1. oxygen interstitial (O_i) in a-In-Ga-Zn-O with In:Ga:Zn = 1:1:2, at a site where it rests at charge 0 as a peroxide ion, with O bonded to Ga at 1.97 Å, Ga at 2.05 Å, and O bonded to Ga at 1.92 Å, Zn at 1.95 Å: DFT-HSE06 (remark: a learned potential made the glass; not checked against measurements, and a related check on crystals missed; a single hole may be bound too weakly; one site in one model; includes a lasting rearrangement of the glass) effective U of the defect -0.86 eV
2. bilayer of MoSSe (S-Mo-Se from the bottom) in AbA CbC stacking, sites lettered from the bottom, anions in capitals: rev-vdW-DF2 (remark: not checked against measurements) absolute VBM position (referenced to the vacuum above) -4.769 eV, conduction band minimum relative to the top vacuum level -3.852 eV